Simulation summary

[ωB97M-V//r²SCAN+rVV10] AlMe2Cl adsorbed on fluorinated monoclinic HfO2(-111), with 18.3 F per nm², intact molecule, surface coverage 0.76 nm^-2 (remark: not checked against measurements; counts from the monomer, though the vapour can be largely dimers; the surface is metastable, as it has a lower form; a bond of the surface opens): adsorbate binding energy E_b (more negative = stronger binding) = -1.49 eV
[rev-vdW-DF2] BuSH adsorbed on bare β-Mo2N(001), intact molecule, surface coverage 0.69 nm^-2 (remark: the same calculation in r2SCAN+rVV10 missed its lab check; the surface is metastable, as it has a lower form; at best metastable, as a reacted form is lower in r2SCAN+rVV10): adsorbate binding energy E_b (more negative = stronger binding) = -1.48 eV
[r²SCAN+rVV10] EtI adsorbed on hydroxylated anatase TiO2(001), with 4.7 terminal OH per nm², coverage 0.78 per nm², intact (remark: not checked against measurements; the real surface's reconstruction is left out): adsorbate binding energy E_b (more negative = stronger binding) = -0.54 eV
[HSE06-D3//r²SCAN+rVV10] atomic Cl adsorbed on dried amorphous SiO2, with strained, exposed Si and 1.4 free OH per nm², areal density of adsorbates: 0.69 nm⁻² (remark: the same calculation in r2SCAN+rVV10 missed its lab check; one small patch, and a learned potential made the glass; the surface is metastable, as it has a lower form): adsorbate binding energy E_b (more negative = stronger binding) = -0.84 eV, adsorption energy per half Cl2 molecule consumed, free Cl2 as reference = 0.47 eV
[RPBE-D3//r²SCAN+rVV10] H2O on clean β-Ga2O3(010), intact molecule, surface coverage 0.73 nm^-2 (remark: the surface is metastable, as it has a lower form): adsorbate binding energy E_b (more negative = stronger binding) = -1.33 eV
[RPBE-D3//r²SCAN+rVV10] MeSH adsorbed on amorphous Si2N2O with 1.7 NH2, 3.4 OH and 3.4 NH per nm², intact molecule, surface coverage 0.85 nm^-2 (remark: not checked against measurements; one small patch, and a learned potential made the glass; the surface is metastable, as it has a lower form): adsorbate binding energy E_b (more negative = stronger binding) = -0.55 eV
[RPA+rSE@PBEsol//r²SCAN+rVV10] CF2 on the 2×1 reconstructed Si(100) surface terminated by one H per dimer atom, intact molecule, surface coverage 0.85 nm^-2 (remark: not checked against measurements; at best metastable, as a reacted form is lower in r2SCAN+rVV10): adsorbate binding energy E_b (more negative = stronger binding) = -0.18 eV
[rev-vdW-DF2//r²SCAN+rVV10] SiH2I2-adsorbed hydroxylated α-Al2O3 (0001) surface, 15.3 bridging OH groups/nm², intact molecule, surface coverage 0.73 nm^-2 (remark: not checked against measurements): adsorbate binding energy E_b (more negative = stronger binding) = -0.65 eV